Co at the coincidence interface of Rh(111) with N-terminated TiN(111), one solute atom per 1.00 nm², matched at 16:13 surface cells, rotated by 13.9°, TiN strained by -0.4% and -0.4% by GGA-PBEsol (remark: not checked against measurements; an idealized interface, with no sites tried inside the TiN) -> minimum segregation energy over all sites, relative to a substitutional site in bulk Rh (negative if bound) -0.27 eV
bare RuAl(110) surface, surface Ru atom (bonded to 6 Al and 4 Ru, and to C and Al of the adsorbate; 0.2 Å above the adsorbate-free surface's top heavy atom; one of 2 alike) beside intact adsorbed AlMe3, coverage 1.00 per nm² by RPBE ΔSCF on r²SCAN+rVV10 geometries (remark: its lab check passed, but had no case like this) -> binding energy offset of the ruthenium 3d5/2 photoemission peak from the substrate's own peak 0.22 eV
otherwise adsorbate-free Si(001)-(2×1), reaction GeH2* → GeH* + H* (decomposition of an adsorbed fragment; the group's H moves to a surface Si atom that is two bonds from its site) bridging the two atoms of one dimer (Si and Si), 2.36 nm² cell by transition-state theory on RPBE//r²SCAN+rVV10 (remark: r2SCAN+rVV10 missed its lab check on barriers; the path was followed in a higher electronic state) -> log k (base 10, s⁻¹), 400 °C 7.9, log k (base 10, s⁻¹), 600 °C 9.1, log k (base 10, s⁻¹), 800 °C 9.8, log k (base 10, s⁻¹), 1000 °C 10.3
an isolated pair of neutral Cr and Bi atoms, lowest electronic state found, relative to the separate atoms by scalar-relativistic MP2 (remark: not checked against measurements) -> E_int at R = 0.45 Å 3532.9 eV, E_int at R = 0.5 Å 2572.5 eV, E_int at R = 0.6 Å 1409.6 eV, E_int at R = 0.7 Å 800.9 eV, E_int at R = 0.8 Å 481.0 eV, E_int at R = 0.9 Å 304.0 eV
gaseous HfCp(NH2), name: amido(cyclopentadienyl)hafnium by binary-encounter-Bethe (BEB) theory on Hartree-Fock orbitals with an ωB97M-V threshold (remark: not checked against measurements; Hartree-Fock's electronic state may differ from DFT's; spin-contaminated) -> Maxwell-averaged electron ionisation rate coefficient ⟨σv⟩ at Te = 2 eV 2.5e-15 m³/s, Maxwell-averaged electron ionisation rate coefficient ⟨σv⟩ at Te = 3 eV 1.1e-14 m³/s, Maxwell-averaged electron ionisation rate coefficient ⟨σv⟩ at Te = 5 eV 4.5e-14 m³/s, Maxwell-averaged electron ionisation rate coefficient ⟨σv⟩ at Te = 10 eV 1.7e-13 m³/s
amorphous In-Ga-Zn oxide (In:Ga:Zn = 1:1:4), Zn atom (with a share of the trapped electrons; neighbours O at 1.92 and 1.97 Å; nearest metal Zn at 2.39 Å; 1.49 Å from the defect) at an O vacancy (charge 0; the missing O was bonded to 4 Zn; nearest metals Zn at 1.5 Å, Zn at 1.8 Å, Zn at 1.9 Å, Zn at 2.8 Å and Zn at 3.3 Å) by r²SCAN ΔSCF (remark: not checked against measurements; a learned potential made the glass) -> ΔBE(Zn 2p) relative to the Zn mean in the defect-free film 0.66 eV
NH2/NH-terminated amorphous Si3N4 (4.3 NH2/nm², 4.3 NH/nm²), reaction [C4H10O3Si]H* + MoO2Cl2 → [C4H10O3Si]MoO2Cl* + HCl at a full inhibitor layer of butyltrihydroxysilane (bound by Si(nBu)(OH)3 + NH2* → SiC4H11O3* + NH3; 3.4 per nm²), less one molecule per cell,, 1.16 nm² cell by rev-vdW-DF2//r²SCAN+rVV10 (remark: not checked against measurements; its edge-sharing tetrahedra may be unusually reactive; one patch of a glass that a learned potential made; the reference layer relaxed to a lower form; the slab has a lower form) -> ΔETS (vs. separated reactants) -0.07 eV, activation barrier relative to the adsorbed state 1.02 eV, final-state energy with products adsorbed, relative to reactants at infinite separation -0.24 eV, ΔEr for non-interacting reactants going to non-interacting products -0.25 eV
gas-phase dissociative ionization e⁻ + Ga(allyl)Me2 → Ga(allyl)Me⁺ + CH3 + 2 e⁻ by ωB97M-V//ωB97X-D3(BJ) (remark: not checked against measurements) -> thermochemical threshold at 0 K 9.08 eV
amorphous InGaO_x (In/Ga = 2/1), O atom (bonded to 4 In at 2.08 to 2.40 Å), defect-free, quenched sample 2 by r²SCAN (remark: such values missed their lab check; a learned potential made the glass) -> ¹⁷O quadrupole coupling C_Q (eQV_zz/h) 2.43 MHz, η (EFG) 0.85
w-AlN:Gd with Gd at 33.3% of cation sites, (0001) film at +3% biaxial strain, one quasi-random Al32Gd16N48 cell, lowest unconstrained path found for polarization reversal in 48 formula units by r²SCAN+rVV10 (remark: 4f levels left out) -> average volume per cation in the transition-state structure 26.72 Å³, c/a ratio at the transition state 1.502, theoretical Eg (at the transition state) 2.64 eV
Al(NMe2)3 adsorbed on fluorinated α-Al2O3(0001), with 15.3 bridging F per nm², coverage 0.73 per nm², intact by rev-vdW-DF2//r²SCAN+rVV10 (remark: not checked against measurements; counts from the monomer, though the vapour can be largely dimers) -> electronic adsorption energy ΔE_ads, exothermic negative -0.52 eV
hydroxylated monoclinic HfO2(-111) surface (2.3 terminal OH/nm², 2.3 bridging OH/nm²), F atom (bonded to C; one of 3 alike) of intact adsorbed CF3COOH, coverage 0.76 per nm² by r²SCAN ΔSCF on r²SCAN+rVV10 geometries (remark: not checked against measurements; at best metastable, as a reacted form is lower; a bond of the surface opens) -> ΔBE(F 1s) vs. F bonded to C in CF3COOH(g) -1.89 eV, ΔBE_initial(F 1s) vs. F bonded to C in CF3COOH(g) -0.70 eV, electronic relaxation part of the fluorine 1s XPS shift, referenced to F attached to C in CF3COOH vapour -1.19 eV